DFT results

| Crystal | System | Functional | Remark | Result |
|---|---|---|---|---|
| clean Rh(111) surface | surface Rh atom (bonded to 9 Rh, and to 2 C of the adsorbate; 0.2 Å above the adsorbate-free surface's top heavy atom) beside intact adsorbed CpH, coverage 1.01 per nm² | RPBE ΔSCF on r2SCAN+rVV10 geometries | its lab check passed, but had no case like this | Rh 3d5/2 BE (vs. E$_F$, one-point calibration to experiment) 307.17 eV; ΔBE(Rh 3d5/2) vs. the substrate peak -0.05 eV |
| amorphous In-Ga oxide (In:Ga = 1:1) | In atom (bonded to 5 O and 1 H; to 5 O without the defect; 1.91 Å from the defect) at interstitial H (charge -1; as H on metal; nearest metals Ga at 1.7 Å, In at 1.9 Å, Ga at 2.9 Å, Ga at 3.0 Å and In at 3.5 Å) | HSE06 on r2SCAN geometries | such values missed their lab check, which had only other elements; a learned potential made the glass; usually not the lowest form at this charge | ¹¹⁵In NQCC (C_Q) -67 MHz |
| m-ZrO$_2$ | C$_{O}$-C$_{O}$ pair, charge -1, spin 1/2, on the O site with 4 Zr at a mean 2.21 Å and the O site with 3 Zr at a mean 2.09 Å, about C1 symmetry, nucleus: Zr with 6 O at 2.11 to 2.21 Å and 1 C at 2.41 Å, 2.95 Å from the atom with the most spin | DD-PBE0 on HSE06 geometries | hardly checked against measurements for such a metal; this charge is never the stable one; the orbital term is left out, and may be large; the isotropic part lacks core polarization | Zr-91 spin-dipolar hyperfine constant A$_{dip}$ (A∥ = A$_{iso}$ + 2A_dip) -6.27 MHz |
| amorphous form of Ga$_2$O$_3$ | O atom (neighbours Ga at 1.85 Å (which has 4 O), Ga at 1.88 Å (4 O), Ga at 1.98 Å (4 O); 5.57 Å from the defect) at an O vacancy (charge +1; the missing O was bonded to 3 Ga; nearest metals Ga at 1.9 Å, Ga at 2.2 Å, Ga at 3.1 Å, Ga at 3.1 Å and Ga at 3.2 Å) | LAK on r2SCAN geometries | not checked against measurements; a learned potential made the glass; this form is never the stable one in HSE06 | isotropic hyperfine interaction constant of the ¹⁷O nucleus -151 MHz; principal ¹⁷O hyperfine coupling constant of smallest magnitude -137 MHz; intermediate-magnitude principal value of the ¹⁷O hyperfine tensor -137 MHz; ¹⁷O hyperfine coupling A$_{zz}$ (largest-magnitude principal value) -178 MHz |